Simulation summary

Ti2AgCu (P4mm), (110) surface, 8.9 Å film by PET-OMAD-S (machine-learned potential) => E_surf 1.84 J m-2
FeNiB₂ (Amm2), (110)-oriented surface, 5.2 Å film by CHGNet 0.3.0 (machine-learned potential) => E_surf 1.17 J m-2
europium digermanide (P6/mmm), (112̄0)-oriented surface, 8.8 Å film by MACE-MPA-0 (machine-learned potential) => E_surf 0.49 J m-2
alpha-iron, (001)-oriented surface, 8.5 Å film by EAM (force field) => E_surf 2.46 J m-2; vs lab value: Fe (bcc, Im-3m): mean surface energy 2.1 J/m²
InGaSb2 (P3m1), (11-20) surface, 6.7 Å film by DFT (PBEsol) => E_surf 0.43 J m-2
Ta₂NbC₃ (I4/mmm), (001)-oriented surface, 20.2 Å film by DFT (PBE) => E_surf 1.42 J m-2
HfZrN (Cmmm), (010) surface, 3.8 Å film by PET-MAD-S 1.6 (machine-learned potential) => E_surf 2.21 J m-2
half-Heusler TiNiSi, (110)-oriented surface, 7.9 Å film by DFT (PBE) => E_surf 2.35 J m-2
Al₃PN₂ (Cmc2₁), (110)-oriented surface, 10.1 Å film by DFT (PBE) => E_surf 1.21 J m-2
TiW4 (R-3m), (0001) surface, 13.8 Å film by revPBE (remark: doubtful: it includes the strain energy of another functional's geometry) => E_surf 3.34 J m-2
β-Ge3N4 (P63/m), (0001) surface, 6.2 Å film by DFT (PBE) (remark: doubtful: it includes the strain energy of another functional's geometry) => E_surf 1.85 J m-2
NiCu₅ (C2/m), (100)-oriented surface, 11.4 Å film by PET-OMat-S (machine-learned potential) => E_surf 1.76 J m-2
ZrTiO4 (P2/c), (001) surface, 7.6 Å film by DFT (PBEsol) => E_surf 1.09 J m-2
AuCu₂Al (Pmmm), (110)-oriented surface, 8.8 Å film by revPBE (remark: doubtful: it includes the strain energy of another functional's geometry) => E_surf 0.67 J m-2
rock-salt NaCl, (110)-oriented surface, 15.8 Å film by PBE+D4 (remark: doubtful: it includes the strain energy of another functional's geometry) => E_surf 0.42 J m-2; vs lab value: NaCl (Fm-3m): surface energy 0.3 J/m² (in air, splitting)
theta-Al2O3 (C2/m), (110) surface, 11.4 Å film by SevenNet-0 (machine-learned potential) => E_surf 1.80 J m-2; vs lab value: Al2O3 (phase not stated): mean surface energy 0.905 J/m² (polycrystal)
CuAl₃ (P3̄m1), (101̄0)-oriented surface, 9.6 Å film by DFT (PBE) (remark: doubtful: it includes the strain energy of another functional's geometry) => E_surf 0.63 J m-2
TiTaGe₂Si₂ (C2), (100)-oriented surface, 6.5 Å film by PET-OMAD-S (machine-learned potential) => E_surf 1.90 J m-2
Ti₅C₂N₃ (Immm), (010)-oriented surface, 6.4 Å film by MACE-MPA-0 (machine-learned potential) => E_surf 1.80 J m-2
Li₂GaAlO₄ (C2/m), (010)-oriented surface, 4.3 Å film by DFT-LDA (remark: doubtful: it includes the strain energy of another functional's geometry) => E_surf 2.34 J m-2
B₅N₂P₃ (Imm2), (010)-oriented surface, 14.8 Å film by DFT (PBE) => E_surf 1.65 J m-2
B1 magnesium selenide, (001)-oriented surface, 10.9 Å film by DFT-LDA => E_surf 0.46 J m-2
TiW₃ (Cmmm), (010)-oriented surface, 6.7 Å film by DFT (PBE) (remark: doubtful: it includes the strain energy of another functional's geometry) => E_surf 3.02 J m-2
GeSiO4 (C2221), (110) surface, 5.0 Å film by DFT (PBE) (remark: doubtful: it includes the strain energy of another functional's geometry) => E_surf 0.57 J m-2